compound	space group	theory	remark	energy relative to the composition-weighted average of Sb8Te3 and Sb8Se3 in their R-3m forms [meV per atom]
Sb8TeSe2	C2/m	r2SCAN-L	doubtful: it includes the strain energy of another functional's geometry	8.161